Calculated properties

crystal; symmetry; system; functional; result
AuInTe2; #122; -; DFT (PBEsol); "Hill-averaged shear modulus GH 15.93 GPa; Young's modulus (Voigt–Reuss–Hill average) 43.23 GPa; stiffness matrix element C11 63.02 GPa; stiffness matrix element C12 43.98 GPa; stiffness matrix element C13 44.16 GPa; stiffness matrix element C33 62.59 GPa"
C15 ZrCo2; #227; -0.8% axial strain in the [001] direction; PBEsol+DMFT; "largest paramagnetic-state d-shell local moment at long times 0.231 μ_B; largest equal-time local magnetic moment of any d shell 1.479 μ_B; quasiparticle mass enhancement 1.411"
Zn3S2Te; #119; ε_biax = +3.6% in the (001) plane; r2SCANh; theoretical E_gap 2.28 eV
KNaC2; #59; -; PET-OMat-S (machine-learned potential); E_f 0.16 eV atom⁻¹
NaAlS2; R-3m; -; HSE06+BSE; "lowest direct exciton binding energy 0.432 eV; n(589 nm) with excitonic effects 2.462"
Ru3PtAl4; #47; -; DFT (PBEsol); θD from elastic constants 486.9 K
Ta2AlGaB2; #6; -; SCAN; density of electronic states g(E) within roughly 0.4 eV on either side of the Fermi level 0.345 states/eV per atom
SrCaMg2; #12; -; optB88-vdW; density of electronic states g(E) within roughly 0.4 eV on either side of the Fermi level 0.855 states/eV per atom